Simulation summary

At the B3LYP level, chalcopyrite copper aluminum ditelluride (-1.5% strain applied along the [001] axis) shows a calculated smallest direct gap of 2.523 eV. Experimentally, unstrained CuAlTe2 (chalcopyrite, I-42d) has a band gap of 2.06 eV (300 K).

At the PET-OMAD-S (machine-learned potential) level, Al4Cu2Nb3 (C2/m, monoclinic) shows a volume of 15.2 Å³ per atom.

At the rev-vdW-DF2 level, BiAs2InSe2Te4 (Pm, monoclinic) ((001)-plane biaxial strain: +3%, cell clamped out of plane) (remark: doubtful: the gap is so narrow that the bands may be crossed or inverted) shows a calculated band gap of 0.06 eV.

According to PBEsol, Ni5Cu5Co2 (C2/m, monoclinic) ((001) biaxial strain, ε = -0.75%) has a net magnetic moment of 0.45 μB per atom.

At the HSE06 level, AuCs2As (Cmcm, orthorhombic) (cell parameters taken from Cs2AuSb) shows a calculated smallest direct gap of 1.169 eV and a hole mass (harmonic mean over directions) of 1.164 m_e.

According to PBEsol, HgCs2Se2 (C2/m, monoclinic) has a formation energy of -0.85 eV per atom.

According to r2SCAN, Ti3Nb3Ir2 (Pmm2) has a density of states within about 0.2 eV of the Fermi level of 0.815 states/eV per atom, a shear modulus (Hill average) of 81.50 GPa, a Young's modulus (Hill average) of 216.2 GPa, a Poisson's ratio (Hill average) of 0.327, a longitudinal speed of sound in a polycrystal of 5.549 km/s and a transverse speed of sound in a polycrystal of 2.816 km/s.

According to PBEsol+U, Sr3CaO4 (Pm-3m) has a volume of 16.1 Å³ per atom.

At the PET-OMAD-S (machine-learned potential) level, Ta3Si4Ge2 (C2, monoclinic) shows a lowest optical phonon at the zone centre (negative if imaginary) of 108.8 cm⁻¹.

According to PBEsol, AlCo6Ni (P4/mmm, tetragonal) has a formation energy of -0.09 eV per atom.

According to MS1, AgPd2Mg (P4/mmm, tetragonal) (remark: doubtful: it relaxed to a cell whose proportions differ from the given one's by over 8%) has a volume of 15.6 Å³ per atom.

According to r2SCAN, Eu4Sb2O (I4/mmm, tetragonal) ((001) biaxial strain, ε = +0.8%) (remark: doubtful: the average over energy may be far from the value at the Fermi level itself, and can even change the other way) has a density of states within about 0.2 eV of the Fermi level of 0.370 states/eV per atom.